{"formula": "regular As-As bond with added H and F near the interface of Al2O3 on As-terminated In0.5Ga0.5As(001)", "case": "1.2 Å into the In0.5Ga0.5As from interface 1, the upper As-terminated (001) face of In0.5Ga0.5As against Al2O3", "xc": "HSE06", "remark": "one site in one model; includes a wider rearrangement of the stack; not checked against measurements", "H + F binding energy vs. free atoms, positive when bound, at fixed charge state +1 [eV]": 7.37, "H + F binding energy vs. free atoms, positive when bound, at fixed charge state 0 [eV]": 7.46, "binding energy (positive if bound) relative to a free H atom and a free F atom (Fermi level at the VBM of In0.5Ga0.5As) [eV]": 7.46, "binding energy (positive if bound) relative to a free H atom and a free F atom (Fermi level at mid-gap of In0.5Ga0.5As) [eV]": 7.46, "binding energy (positive if bound) relative to a free H atom and a free F atom (Fermi level at the CBM of In0.5Ga0.5As) [eV]": 7.46}